crystal & symmetry & theory & average of the 8 shortest interatomic distances from the Cr site [Å] \\
\hline
monoclinic V$_{10}$Cr & #12 & r²SCAN & 2.536 \\
CrMoPAs3 & Cm & r²SCAN & 2.534 \\